Simulation summary

| Compound | Symmetry | Method | Volume per atom [Å³ per atom] |
|---|---|---|---|
| Hf4ZrS4Se6 | #8 | r2SCAN+D3(BJ) | 24.2 |
| RbKCdSn | Amm2 | SCAN | 39.4 |